DFT results

LAK on r2SCAN+rVV10 geometries predicts that As-substituted γ-InSe (R3m, 3.12% As on the Se site, 5.3×10²⁰ cm⁻³) (bulk layered crystal, periodic array of neutral dopants, site beside 3 In (in its layer's lower half, along z), at the undoped r2SCAN+rVV10 lattice, site symmetry 3m, no spin-orbit coupling) (remark: not checked against measurements; another form is close in energy, and other methods may prefer it; the mass is rough, as the band is strongly mixed) has a carrier group velocity at the Fermi surface divided by that of the pristine host band, corrected for the array's zone folding of 0.97.